DFT (PBEsol) run on RuIrGeSi in P4mm, (110) slab, 10.3 Å slab finished: average nearest-neighbor distance = 2.496 Å, z_max − z_min of the slab's atomic positions = 8.576 Å, minimum nearest-neighbour distance = 2.407 Å
DFT (PBEsol) run on In2GaSb3 in P3m1, (11-20) surface, 9.0 Å film finished: average nearest-neighbor distance = 2.727 Å, z_max − z_min of the slab's atomic positions = 7.615 Å, minimum nearest-neighbour distance = 2.634 Å
DFT (PBEsol) run on Zr2Ir in I4/mcm, (101) slab, 8.5 Å slab finished: average nearest-neighbor distance = 2.648 Å, z_max − z_min of the slab's atomic positions = 6.956 Å, minimum nearest-neighbour distance = 2.614 Å
r²SCAN+D3(BJ) run on YCl3 in C2/m, sheet, 2 layers finished: average nearest-neighbor distance = 2.641 Å, thickness between the outermost atoms = 8.963 Å, mean interlayer d-spacing = 5.987 Å
DFT (PBE) run on ordered Sc0.75In0.25N in C2/m, (010) slab, 4.9 Å slab finished: average nearest-neighbor distance = 2.188 Å, z_max − z_min of the slab's atomic positions = 3.394 Å, minimum nearest-neighbour distance = 2.091 Å
DFT (PBEsol) run on face-centered cubic Ti, (110) slab, 5.7 Å slab finished: average nearest-neighbor distance = 2.693 Å, z_max − z_min of the slab's atomic positions = 4.047 Å, minimum nearest-neighbour distance = 2.693 Å
r2SCAN meta-GGA run on YAl2N3 in P2_1/m, (100) slab, 16.7 Å slab finished: average nearest-neighbor distance = 1.991 Å, z_max − z_min of the slab's atomic positions = 15.66 Å, minimum nearest-neighbour distance = 1.827 Å
DFT (PBEsol) run on Na2TaNbO6 in R-3, (11-20) surface, 5.5 Å film finished: average nearest-neighbor distance = 1.947 Å, z_max − z_min of the slab's atomic positions = 4.665 Å, minimum nearest-neighbour distance = 1.786 Å
DFT (PBE) run on YAlO3 in R-3c, (11-20) slab, 8.0 Å slab finished: average nearest-neighbor distance = 1.948 Å, z_max − z_min of the slab's atomic positions = 7.211 Å, minimum nearest-neighbour distance = 1.839 Å
DFT (PBEsol) run on SnPbGe2 in Pmn21, (100) surface, 4.4 Å film finished: average nearest-neighbor distance = 2.656 Å, z_max − z_min of the slab's atomic positions = 2.927 Å, minimum nearest-neighbour distance = 2.628 Å
DFT (PBE) run on polar orthorhombic ZrO2, (100) slab, 8.0 Å slab finished: average nearest-neighbor distance = 2.019 Å, z_max − z_min of the slab's atomic positions = 7.393 Å, minimum nearest-neighbour distance = 1.991 Å
DFT (PBE) run on ordered ZnS0.5Se0.5 in Pmc2_1, (010) slab, 6.8 Å slab finished: average nearest-neighbor distance = 2.368 Å, z_max − z_min of the slab's atomic positions = 4.985 Å, minimum nearest-neighbour distance = 2.334 Å